Task: estimate the r²SCAN result for ScPd7As2 [I4/mmm].
Answer: plasma frequency 3.99 eV, rms Fermi velocity 5.01 ×10⁵ m/s, resistivity times mean free path 18.1 ×10⁻¹⁶ Ω m², lowest plasma frequency 3.81 eV, highest plasma frequency 4.07 eV and resistivity times mean free path along best axis 16.3 ×10⁻¹⁶ Ω m²

Q: What does r²SCAN give for MgNbRh2 [I4/mmm]?
A: The plasma frequency is 4.25 eV, the rms Fermi velocity is 5.44 ×10⁵ m/s, the resistivity times mean free path is 15.1 ×10⁻¹⁶ Ω m², the lowest plasma frequency is 2.11 eV, the highest plasma frequency is 6.74 eV and the resistivity times mean free path along best axis is 6.12 ×10⁻¹⁶ Ω m².

Task: estimate the r²SCAN result for MnV3Se6 [R3].
Answer: plasma frequency 0.39 eV, rms Fermi velocity 1.22 ×10⁵ m/s, resistivity times mean free path 487 ×10⁻¹⁶ Ω m², lowest plasma frequency 0.28 eV, highest plasma frequency 0.44 eV and resistivity times mean free path along best axis 399 ×10⁻¹⁶ Ω m²

Task: estimate the r²SCAN result for LiMgGa4 [P-6m2].
Answer: plasma frequency 5.27 eV, rms Fermi velocity 8.69 ×10⁵ m/s, resistivity times mean free path 16.3 ×10⁻¹⁶ Ω m², lowest plasma frequency 5.21 eV, highest plasma frequency 5.40 eV and resistivity times mean free path along best axis 15.9 ×10⁻¹⁶ Ω m²

Task: estimate the r²SCAN result for LaRhAsO [P4/nmm].
Answer: plasma frequency 3.23 eV, rms Fermi velocity 4.49 ×10⁵ m/s, resistivity times mean free path 22.4 ×10⁻¹⁶ Ω m², lowest plasma frequency 0.29 eV, highest plasma frequency 3.95 eV and resistivity times mean free path along best axis 15.0 ×10⁻¹⁶ Ω m²

Q: What does r²SCAN give for Sc3Ga2Al4 [C2/m]?
A: The plasma frequency is 4.37 eV, the rms Fermi velocity is 5.89 ×10⁵ m/s, the resistivity times mean free path is 16.3 ×10⁻¹⁶ Ω m², the lowest plasma frequency is 3.55 eV, the highest plasma frequency is 5.56 eV and the resistivity times mean free path along best axis is 10.7 ×10⁻¹⁶ Ω m².

Task: estimate the r²SCAN result for Ca2PdSn6 [Amm2].
Answer: plasma frequency 4.69 eV, rms Fermi velocity 7.68 ×10⁵ m/s, resistivity times mean free path 18.8 ×10⁻¹⁶ Ω m², lowest plasma frequency 2.24 eV, highest plasma frequency 5.66 eV and resistivity times mean free path along best axis 13.3 ×10⁻¹⁶ Ω m²

Task: estimate the r²SCAN+rVV10 result for TlBa5I5 [C2/m].
Answer: plasma frequency 0.66 eV, rms Fermi velocity 2.04 ×10⁵ m/s, resistivity times mean free path 253 ×10⁻¹⁶ Ω m², lowest plasma frequency 0.61 eV, highest plasma frequency 0.70 eV and resistivity times mean free path along best axis 222 ×10⁻¹⁶ Ω m²